formula & space group & system & method & result & lab value \\
\hline
Lu₄HfO₈ & Cmc2₁ & - & PBE0 & magnetic moment 0.0 Bohr magnetons per atom & - \\
(001) Nb₅AlSb₂ surface & I4/mcm & - & r²SCAN+rVV10 & vacuum work function 3.9 eV & - \\
(001) Na₅Sb surface & Pmmn & - & r²SCAN & surface energy σ 0.2 J m-2 & - \\
CsKSb & P6₃/mmc & - & a fit to the RPA's screening (on r²SCAN's bands) & inverse range of the dielectric screening 1.07 Å⁻¹ & - \\
(101) ZnGaNOF₆ surface & Pnma & - & r²SCAN+rVV10 & surface energy σ 0.5 J m-2 & - \\
Hg3TeI4 & Cc & - & r²SCAN+rVV10 & D_calc 6.76 g/cm³; energy relative to competing phases 26 meV per atom; cohesive energy 1.61 eV atom⁻¹ & Hg3TeI4 (cubic, F-43m): density 7.03 g/cm³ (experimental; cell contents Hg2.48Te0.8I3.20) \\
RbScTiV2O8 & Cm & - & r²SCAN+U & D_calc 4.35 g/cm³; energy relative to competing phases 34 meV per atom & - \\
(0001) rosiaite-type SrSb₂O₆ surface & - & - & r²SCAN & E_vac − E_VBM 5.0 eV & - \\
La₃TaO₇ & Pnma & - & HSE06 & calculated minimum vertical gap between the valence and conduction bands 5.11 eV & La3TaO7 (orthorhombic weberite, Cmcm): band gap 4.6 eV \\
Ga7AsN8 & Cm & carriers: electrons & HSE06 & effective mass m* of electrons along the axis of smallest mass from the HSE06 hybrid functional 0.24 m₀; HSE06 conduction-band effective mass in the heavy-mass direction 15.71 m₀; assured electron density-of-states effective mass (HSE06) 1.10 m₀; electron complexity factor (HSE06) 2.7; assured n-type complexity factor calculated with the HSE06 hybrid functional 2.7; smallest HSE06-calculated vertical energy difference between the electron band and the next band near the CB edge 0.14 eV & - \\
Sr₃TiV₂O₉ & P3̄m1 & - & r²SCAN & E_form -3.2 eV atom⁻¹ & - \\
MgNiO₂ & R3̄m & temperature: 300 & Boltzmann equation in r²SCAN+U & average frequency-normalised phonon broadening at 300 K from r2SCAN+U Boltzmann transport calculations 1.03 %; wave-like tunneling fraction of the lattice thermal conductivity at 300 K from the Boltzmann transport equation with r2SCAN+U 2.16 % & - \\